First-principles data

r2SCAN predicts that ReCuSr2N4 [#11] has an effective mass of electrons of 0.59 m₀.

r2SCAN+rVV10 gives InSn2Br5 [I4/mcm] an effective mass of electrons of 0.46 m₀.

r2SCAN predicts that PdTl2LiF6 [#139] has an effective mass of electrons of 2.30 m₀.

r2SCAN+rVV10 gives AgIn2SbTe2 [I-4m2] an effective mass of electrons of 0.04 m₀.

r2SCAN gives Na3Ce2ScS6 [C2/m] an effective mass of electrons of 1.10 m₀.

r2SCAN+rVV10 gives GaAgP2Se6 [#61] an effective mass of electrons of 1.40 m₀.

r2SCAN gives TlCr4VS8 [Cm] an effective mass of electrons of 19.00 m₀.

r2SCAN+rVV10 gives CeNa2GeSe4 [#10] an effective mass of electrons of 22.00 m₀.